Compound; Case; Method; Remark; Result
non-crystalline In-Ga oxide of metal composition In:Ga = 2:1; "O atom (bonded to 1 In and 2 Ga; 2.50 Å from the defect) at interstitial H (charge -1; as H on metal; nearest metals Ga at 1.7 Å, In at 2.2 Å, In at 2.8 Å, Ga at 2.9 Å and Ga at 3.1 Å)"; r²SCAN; "such values missed their lab check; a learned potential made the glass; the structure isn't a minimum in HSE06; usually not the lowest form at this charge"; "oxygen-17 quadrupolar coupling C_Q 4.22 MHz; quadrupole asymmetry parameter η 0.41"
non-crystalline In-Ga oxide of metal composition In:Ga = 1:2; "O atom (bonded to 3 Ga; 3.09 Å from the defect) at interstitial H (charge +1; as a hydroxyl; nearest metals Ga at 2.3 Å, Ga at 2.7 Å, In at 2.7 Å, Ga at 2.8 Å and Ga at 2.9 Å)"; r²SCAN; "such values missed their lab check; a learned potential made the glass; includes a lasting rearrangement of the glass"; "oxygen-17 quadrupolar coupling C_Q 5.83 MHz; quadrupole asymmetry parameter η 0.07"
amorphous oxide with a metal composition of In:Ga:Zn = 3:2:1; "O atom (bonded to 1 In and 2 Zn; 3.78 Å from the defect) at interstitial H (charge +1; as a hydroxyl; nearest metals Ga at 2.4 Å, Zn at 2.4 Å, Zn at 2.6 Å, In at 2.6 Å and In at 2.7 Å)"; r²SCAN; "such values missed their lab check; a learned potential made the glass"; "oxygen-17 quadrupolar coupling C_Q 6.46 MHz; quadrupole asymmetry parameter η 0.47"
non-crystalline In-Ga oxide of metal composition In:Ga = 1:5; "O atom (bonded to 2 In and 2 Ga; 4.00 Å from the defect) at an O vacancy holding one H (charge -1; as H on metal; the missing O was bonded to 4 Ga; nearest metals Ga at 1.4 Å, Ga at 1.8 Å, Ga at 2.3 Å, Ga at 2.5 Å and Ga at 3.3 Å)"; r²SCAN; "such values missed their lab check; a learned potential made the glass; it may ionize in a larger cell; metals trap two of the electrons, and in HSE06 such forms are almost never as stable as charge +1"; "oxygen-17 quadrupolar coupling C_Q -1.57 MHz; quadrupole asymmetry parameter η 0.70"
amorphous In-Ga-Zn oxide (In:Ga:Zn = 5:1:6); "O atom (bonded to 1 In, 1 Ga and 1 Zn; 2.83 Å from the defect) at an O vacancy holding two H (charge +2; as one H on metal and a hydroxyl; the missing O was bonded to 4 Zn; nearest metals Zn at 1.9 Å, Zn at 1.9 Å, Zn at 2.0 Å, Zn at 2.0 Å and Ga at 3.6 Å)"; HSE06 on r2SCAN geometries; "such values missed their lab check; a learned potential made the glass"; oxygen-17 quadrupolar coupling C_Q 5.02 MHz
non-crystalline Ga-Zn oxide of metal composition Ga:Zn = 1:5; "O atom (bonded to 4 Zn; 2.94 Å from the defect) at interstitial H (charge -1; as H on metal; nearest metals Zn at 1.6 Å, Zn at 1.7 Å, Zn at 2.4 Å, Zn at 2.4 Å and Zn at 3.0 Å)"; HSE06 on r2SCAN geometries; "such values missed their lab check; a learned potential made the glass; usually not the lowest form at this charge"; oxygen-17 quadrupolar coupling C_Q -3.37 MHz
amorphous oxide with a metal composition of In:Ga:Zn = 1:4:1; "O atom (bonded to 1 In, 1 Ga and 1 Zn; 2.62 Å from the defect) at interstitial H (charge -1; as H on metal; nearest metals Ga at 1.6 Å, Zn at 1.8 Å, Ga at 2.8 Å, Ga at 2.9 Å and Ga at 3.0 Å)"; r²SCAN; "such values missed their lab check; a learned potential made the glass; usually not the lowest form at this charge"; "oxygen-17 quadrupolar coupling C_Q 5.24 MHz; quadrupole asymmetry parameter η 0.39"
amorphous Ga-Zn oxide (Ga:Zn = 1:1); O atom (bonded to 2 Ga and 1 Zn at 1.82 to 2.06 Å), defect-free, quenched sample 4; HSE06 on r2SCAN geometries; "such values missed their lab check; a learned potential made the glass"; oxygen-17 quadrupolar coupling C_Q 6.18 MHz
amorphous Ga-Zn oxide (Ga:Zn = 5:1); "O atom (neighbours Ga at 1.87 Å (which has 4 O), Ga at 1.88 Å (5 O), Ga at 1.98 Å (4 O); 2.66 Å from the defect) at interstitial H (charge -1; as H on metal; nearest metals Ga at 1.5 Å, Ga at 2.4 Å, Ga at 2.6 Å, Ga at 3.0 Å and Ga at 3.1 Å)"; LAK on r2SCAN geometries; "such values missed their lab check; a learned potential made the glass; usually not the lowest form at this charge"; "oxygen-17 quadrupolar coupling C_Q 3.47 MHz; quadrupole asymmetry parameter η 0.53"
non-crystalline In-Zn oxide of metal composition In:Zn = 2:1; "O atom (bonded to 3 In and 1 Zn; 3.62 Å from the defect) at an O vacancy with one H 3.1 Å away (charge -1; as H on metal; the missing O was bonded to 3 In; the metals nearest to the vacant site are In at 1.5 Å, In at 2.1 Å, In at 2.4 Å, Zn at 2.4 Å and In at 3.6 Å)"; r²SCAN; "such values missed their lab check; a learned potential made the glass; it may ionize in a larger cell; metals trap two of the electrons, and in HSE06 such forms are almost never as stable as charge +1; includes a lasting rearrangement of the glass"; "oxygen-17 quadrupolar coupling C_Q 2.88 MHz; quadrupole asymmetry parameter η 0.66"
amorphous In-Ga-Zn oxide (In:Ga:Zn = 2:3:1); "O atom (bonded to 2 Ga and 1 Zn; to 2 Ga without the defect; 3.18 Å from the defect) at an O vacancy (charge 0; the missing O was bonded to 2 In, 1 Ga and 1 Zn; nearest metals In at 1.9 Å, Ga at 2.2 Å, Zn at 2.4 Å, In at 2.8 Å and Ga at 3.5 Å)"; HSE06 on r2SCAN geometries; "such values missed their lab check; a learned potential made the glass"; oxygen-17 quadrupolar coupling C_Q -5.54 MHz
amorphous In-Ga-Zn oxide (In:Ga:Zn = 1:3:6); "O atom (bonded to 2 In and 2 Zn; 3.19 Å from the defect) at an O vacancy with one H 2.4 Å away (charge -1; as H on metal; the missing O was bonded to 2 In, 1 Ga and 1 Zn; the metals nearest to the vacant site are In at 1.7 Å, Ga at 1.9 Å, Zn at 2.3 Å, In at 2.6 Å and Zn at 3.4 Å)"; HSE06 on r2SCAN geometries; "such values missed their lab check; a learned potential made the glass; it may ionize in a larger cell; metals trap two of the electrons, and in HSE06 such forms are almost never as stable as charge +1"; oxygen-17 quadrupolar coupling C_Q -1.40 MHz